{"compound": "interstitial fluorine in amorphous indium gallium oxide (In:Ga = 2:1)", "system": "defect charge -1, fluoride anion with In–F bonds of 2.09 Å, 2.40 Å and 2.41 Å", "method": "DFT (r2SCAN)", "remark": "a learned potential made the glass", "highest local vibrational mode frequency of the defect (harmonic, frozen host) [cm-1]": 419, "q_Bader of that F [e]": -0.80}
{"compound": "second transition state in the aqueous cleavage of the Hf-O bond of Hf(OH)3-OAl(OH)2(H2O) (a cluster model of doped or mixed HfO2) by H3PO4", "system": "3 further explicit waters, etchant at 1 mol/L, a path on which the metal first binds the new group; at this point: H transfer", "method": "ωB97M-V/SMD//B3LYP-D4", "Wiberg bond order between the central Hf and the leaving O": 0.51, "IAO atomic charge at the Hf centre [e]": 1.80, "partial charge on the leaving oxygen from intrinsic atomic orbital analysis [e]": -0.83}
{"compound": "thermal ALD of Mo on Mo(110) from MoH2(EtCp)2, then NH3, then H2", "system": "doses: 10 Pa for 2 s then 100 Pa for 10 s then 100 Pa for 10 s, with 5 s purges", "method": "a mean-field microkinetic model on RPBE//rev-vdW-DF2 (worse than guessing on published processes)", "remark": "this model missed its lab check; the precursor already loosens a ligand as it lands; the model has no sink for the precursor's carbon, so any that stays limits growth; unlimited, CVD-like growth from an endless supply of gas, with solid Mo2C favoured", "net growth per cycle (GPC) of Mo at 100 °C [atoms/nm²]": 0.17}
{"compound": "short-circuited TaN(111)/wz-Zn₀.₆₇Mg₀.₃₃O(0001)/TaN(111) heterostructure with each electrode terminated by its N plane", "system": "ferroelectric: 8 cation layers, single domain, ordering: zigzag minority-cation chains, electrodes: rock-salt TaN strained to the ferroelectric, interfaces: abrupt", "method": "r2SCAN+rVV10", "remark": "not checked against measurements; an electrode reconstructed; sensitive to the k-mesh; carriers spilled into the film in r2SCAN+rVV10, so barriers and fields reflect a pinned band edge, not the interface", "electric displacement field at the center of the film [μC cm⁻²]": 85.1}
{"compound": "formation of [Pb(C₆H₅O₇)(H₂O)₂]⁻ from [Pb(H₂O)₆]²⁺ and C₆H₅O₇³⁻ with release of 4 H₂O in aqueous solution", "system": "ligand, in any protonation state: citrate", "method": "LC-ωPBE-D3(BJ)/SMD//B3LYP-D4 with no outer waters", "remark": "the same calculation in ωB97M-V/SMD missed its lab check; the method's mean absolute error on like measurements is 8.8 log units", "common logarithm of the equilibrium binding constant at 25 °C": 22.1}
{"compound": "gaseous Pt(PF3)4", "system": "name: tetrakis(trifluorophosphine)platinum", "method": "ωB97M-V//ωB97X-D3(BJ)", "P 3p character of the excess-electron orbital in the relaxed anion [%]": 62, "F 2p character of the excess-electron orbital in the relaxed anion [%]": 22, "P 3s character of the excess-electron orbital in the relaxed anion [%]": 6, "excess-electron orbital weight outside the occupied free-atom shells (relaxed anion) [%]": 7, "r.m.s. radius of the attached electron's orbital in the geometry-optimised anion [Å]": 2.1}
{"compound": "gaseous YMe2", "system": "name: dimethylyttrium", "method": "CCSD(T)//ωB97X-D3(BJ)", "remark": "not checked against measurements", "VIE [eV]": 5.84, "adiabatic IP [eV]": 5.78, "electron affinity at the fixed neutral geometry [eV]": 1.07, "adiabatic electron affinity (AEA) [eV]": 1.13, "anion vertical electron detachment energy (VEDE) [eV]": 1.11}
{"compound": "interstitial hydrogen in amorphous indium gallium zinc oxide (In:Ga:Zn = 2:3:1)", "system": "electron chemical potential at the CBM, 32 sampled sites that can bind excess electrons", "method": "DFT (r2SCAN)", "remark": "a learned potential made the glass", "share of sites most stable in charge state +1 [%]": 100}
{"compound": "zinc-blende GaAs", "space_group": "F-43m", "system": "Sr on Ga's site", "method": "DD-RSH-CAM", "remark": "a lower state may be missing; this method missed its lab check on levels", "full width at half maximum of the emission band at 300 K for electron capture at charge 0 [eV]": 0.35}
{"compound": "the gas-phase dissociative electron attachment e⁻ + SiCl2(OSiH3) → SiCl(OSiH3) + Cl⁻", "method": "B2GP-PLYP-D3(BJ)//ωB97X-D3(BJ)", "remark": "not checked against measurements", "thermodynamic threshold energy at 0 K [eV]": -0.74}
{"compound": "the aqueous reaction SiH2F(SiH3) + H2O → HF + SiH2(OH)(SiH3)", "system": "undissociated molecules at 1 mol/L in pure water, no explicit solvent", "method": "LC-ωPBE-D3(BJ)/SMD//B3LYP-D4", "remark": "checked against only a few measurements; the continuum hydrates HF too weakly", "reaction free energy at 25 °C [kJ mol⁻¹]": 30.9}
{"compound": "gas-phase negative ion formation via e⁻ + GaCl₃(CO) → GaCl₂(CO) + Cl⁻", "method": "CCSD(T)//ωB97X-D3(BJ)", "remark": "not checked against measurements", "thermodynamic threshold energy at 0 K [eV]": 0.80}
{"compound": "AlMe2(OiPr) adsorbed on bare Ta(110)", "system": "molecular adsorbate, areal density 0.81 nm⁻²", "method": "vdW-DF2", "remark": "at best metastable, as a reacted form is lower in r2SCAN+rVV10", "min. d(O–Ta), adsorbate O to surface Ta [Å]": 2.11}
{"compound": "[ReO₃F(H₂O)₂] in aqueous solution", "system": "distorted octahedral, S = 0", "method": "ωB97M-V/SMD//B3LYP-D4 with no outer waters", "intrinsic atomic orbital (IAO) charge of the Re atom [e]": 2.23, "Knizia IAO charge on the ligated F atom [e]": -0.60, "mean IAO partial charge per oxo oxygen [e]": -0.65, "⟨q_IAO⟩ of the H₂O ligands [e]": 0.16, "q_IAO(most positive H) [e]": 0.442}
{"compound": "gaseous MoCl5(OH)", "system": "name: pentachloro(hydroxo)molybdenum", "method": "ωB97X-D3(BJ)", "maximum Cl–Mo–O valence angle [degrees]": 162}
{"compound": "gaseous ZrCl3(dmp)", "system": "name: trichloro(3-dimethylaminopropyl)zirconium", "method": "ωB97M-V//ωB97X-D3(BJ)", "cation energy change on optimisation from the neutral molecule's geometry [eV]": -1.16, "energy of the relaxed anion relative to the anion at the neutral geometry [eV]": -0.44}
{"compound": "CH₂NH* dissociation to CHNH* + H* at the (111) surface of rhodium", "method": "rev-vdW-DF2", "remark": "this method missed its lab check", "forward barrier Ea,fwd, referenced to the adsorbed reactant [eV]": 0.44, "transition-state level on the energy profile, with the gas-phase reactant as zero [eV]": -1.28}
{"compound": "tetragonal titanium aluminide (TiAl)", "space_group": "P4/mmm", "system": "antisite disorder, LRO parameter 0.49, ordered = 1, random = 0", "method": "DFT (PBEsol)", "g(EF), electronic density of states per atom at the Fermi level [states/(eV atom)]": 0.91, "E − E_perfect per atom [eV atom⁻¹]": 0.114}
{"compound": "a single Ru adatom at a B step (with a triangular microfacet), with W in every third site of its edge, of Ru(0001)", "method": "DFT (PBEsol)", "remark": "the same calculation in r2SCAN+rVV10 missed its lab check on metal adatoms; the added element's arrangement is assumed", "adatom binding energy at the foot of the step, relative to the free atom (negative if bound) [eV]": -7.032}
{"compound": "gas-phase ion-pair formation e⁻ + dmae → (CH3)2NCH2CHO⁺ + H⁻ + e⁻", "system": "parent molecule: 2-dimethylaminoethoxyl radical", "method": "ωB97M-V//ωB97X-D3(BJ)", "remark": "not checked against measurements", "thermodynamic threshold energy at 0 K [eV]": 7.86}
{"compound": "hydroxylated α-Al2O3(0001), with 15.3 bridging OH per nm²", "system": "band of the symmetric C-H stretch of CH3 bonded to N (2 modes per cell) at the reacting site after the step O-H* + SiMe2(NMe2)2 → O-SiMe2(NMe2)* + HNMe2, 1.4 nm² cell", "method": "DFT (PBEsol)", "remark": "not checked against measurements; the product may have lower forms", "surface-normal component of the infrared intensity per cell [km/mol]": 390}
{"compound": "pristine Si₀.₅Ge₀.₅(100) with tilted dimers in a p(2×2) arrangement", "system": "B2H6 adsorbed, lateral cell area: 1.22 nm²", "method": "rev-vdW-DF2//r2SCAN+rVV10", "remark": "not checked against measurements; one random arrangement of the alloy", "adsorption energy for molecular (undissociated) adsorption, negative if favorable [eV]": -0.35}
{"compound": "rutile TiO2 with 2 Y for Ti and 1 O vacancy in 8 formula units", "system": "lowest arrangement found, (110) film at 0% biaxial strain, space group Imm2, the ideal rutile cell's axes a ≤ b", "method": "DFT-LDA", "remark": "not checked against measurements; for one orientation of the dopants", "a [Å]": 4.704, "lattice constant b [Å]": 4.704, "unit-cell dimension c [Å]": 3.105, "V/f.u. [Å³]": 34.18, "maximum absolute deviation of the lattice angles α, β, γ from 90° [degrees]": 5.9}
{"compound": "lone Fe atom on free-standing graphene with a V3 trivacancy", "method": "RPBE on r2SCAN+rVV10 geometries", "remark": "the same calculation in r2SCAN+rVV10 missed its lab check", "binding energy at the global-minimum site with respect to the free atom, positive if bound [eV]": 5.30, "ΔE at the most stable site, relative to an adatom on the defect-free sheet [eV]": -5.33}
{"compound": "gaseous TiF2(NMe2)", "system": "name: (dimethylamido)difluorotitanium", "method": "PBE0-D3(BJ)//ωB97X-D3(BJ)", "remark": "not checked against measurements; a ground state's spin is unsure", "adiabatic electron affinity (AEA) [eV]": 0.51, "anion vertical electron detachment energy (VEDE) [eV]": 1.24}
{"compound": "reactant complex of the gas-phase reaction MoOF4 + cyclo[NHSiH2NHSiH2] → MoO(cyclo[NSiH2NHSiH2])F3 + HF", "system": "singlet; second reactant: a molecular model of a silazane ring of two Si; surface modeled: silicon nitride", "method": "ωB97X-D3(BJ)", "net charge of the first reactant fragment from Hirshfeld population analysis [e]": -0.13}
{"compound": "clean copper (111) surface", "system": "reaction [C2H3O2]* + Ru(dmbd)(CO)3 → [C2H3O2]Ru(dmbd)(CO)2* + CO (Ru(dmbd)(CO)3 = tricarbonyl(2,3-dimethylbutadiene)ruthenium) at a full inhibitor layer of acetic acid (bound by AcOH → C2H3O2* + ½ H2; 6.7 per nm²), cell footprint 1.48 nm², gas pressure set to 10 Pa", "method": "transition-state theory on rev-vdW-DF2//r2SCAN+rVV10", "remark": "not checked against measurements; an unconfirmed saddle; with estimated vibrations", "Arrhenius activation energy at 250 °C, relative to the adsorbed state [eV]": 1.97, "log10 of the forward rate constant from the adsorbed state (s⁻¹) at 250 °C": -7.9, "log10 of the reverse rate constant in s⁻¹ at 250 °C": 8.9, "log10 of the reactive sticking probability at 250 °C": -23.9}
{"compound": "reduced-density amorphous InGaZnO₄ (ρ = 4.75 g cm⁻³)", "system": "Zn atom (bonded to 4 O; 3.96 Å from the defect) at interstitial H (charge -1; as a hydroxyl; nearest metals Zn at 2.4 Å, In at 2.6 Å, In at 2.6 Å, In at 2.9 Å and Zn at 3.2 Å)", "method": "HSE06 on r2SCAN geometries", "remark": "such values missed their lab check; a learned potential made the glass; it may ionize in a larger cell; metals trap two of the electrons, and in HSE06 such forms are almost never as stable as charge +1", "⁶⁷Zn NMR quadrupolar coupling parameter C_Q [MHz]": 18.7}
{"compound": "zircon-type hafnium silicate", "system": "Si vacancy, μ_tot(q = +2) = 4 μB, μ_tot(q = +1) = 3 μB, q = +1 in a metastable atomic configuration", "method": "DD-r2SCAN", "remark": "the same atoms are lower as another defect", "E(2+/+) - E_VBM [eV]": 1.38, "E_CBM - E(2+/+) [eV]": 7.20}
{"compound": "the gas-phase reaction SiMe3(NEt2) + HF → SiMe2F(NEt2) + CH4", "method": "r2SCAN-D4//PBE0-D3(BJ)", "remark": "not checked against measurements; the barrier from the reactants' complex may be much higher", "one-step barrier height in enthalpy at 298 K with respect to the free reactants [kJ mol⁻¹]": 112.1}
{"compound": "gas-phase reaction NbCl5(OH2) → NbCl5 + H2O", "method": "ωB97M-V//PBE0-D3(BJ)", "remark": "not checked against measurements", "BDE at 298 K [kJ mol⁻¹]": 65.3, "ΔG (298 K, 1 bar) [kJ mol⁻¹]": 27, "ΔG (500 K, 1 bar) [kJ mol⁻¹]": 2, "ΔG (700 K, 1 bar) [kJ mol⁻¹]": -22}
{"compound": "a-InGaO (In:Ga = 3:1)", "system": "O atom (neighbours In at 2.15 Å (which has 5 O), In at 2.16 Å (5 O), In at 2.30 Å (6 O), In at 2.33 Å (6 O); 1.95 Å from the defect) at an O vacancy (charge +2; the missing O was bonded to 4 In; nearest metals In at 2.0 Å, In at 2.2 Å, In at 2.3 Å, In at 3.0 Å and Ga at 3.2 Å)", "method": "LAK ΔSCF on r2SCAN geometries", "remark": "not checked against measurements; a learned potential made the glass; without the cell's charged background, about 0.2 eV higher per unit of positive charge", "core-electron binding energy shift ΔCEBE of O 1s from the O mean in the defect-free film [eV]": 0.32}